DFT results

a shorted capacitor of polar (Pca21) HfO2 (001) between Ta(110) electrodes, 8 cation planes thick, bcc Ta strained to fit the film, abrupt single-domain model, polarization counted from cubic fluorite
functional: RPBE on r²SCAN+rVV10 geometries
remark: the same calculation in HSE06 missed its lab check
n-type Schottky barrier with polarisation pointing away from the interface: 1.30 eV
electron barrier height for polarization directed toward the interface: 1.77 eV
hole SBH at the interface on the tail side of the polarization vector: 3.30 eV
depth of the valence-band maximum below the electrode Fermi level (P toward the interface): 2.83 eV

Co(CO)3(NO) adsorbed on α-cristobalite SiO2(101) with a mixed termination of 2.4 trimethylsiloxy and 2.4 OH nm⁻², molecular adsorption, coverage 0.61 nm⁻²
functional: r²SCAN+rVV10
remark: one of several forms of this termination
min. nonbonded d(Co···H), Co in adsorbate, H in surface: 3.06 Å